Simulation summary

crystal  case  functional  remark  ²⁹Si principal hyperfine coupling constant (smallest in magnitude) [MHz]  middle principal silicon-29 HFC value by magnitude [MHz]  largest-magnitude principal value of the ²⁹Si hyperfine tensor [MHz]
diamond cubic Si  Ta_i, charge +1, spin 1, about C3v symmetry, nucleus: Si with 4 Si at 2.34 to 2.46 Å and 1 Ta at 2.81 Å, 2.81 Å from the atom with the most spin, mean of 3 alike  HSE06 hybrid DFT  the ground state is unsure; sensitive to the k-mesh; the isotropic part lacks core polarization  -3.20  3.45  4.53